{"compound": "surface reaction Al(CH₃)₃I_ads → Al(CH₃)₃_ads + I_ads on Al₃Sc(111), Al/Sc termination", "method": "rev-vdW-DF2", "remark": "this method missed its lab check; an adsorbate has partly split", "intrinsic activation energy of the surface step, from the adsorbed reactant [eV]": 0.09}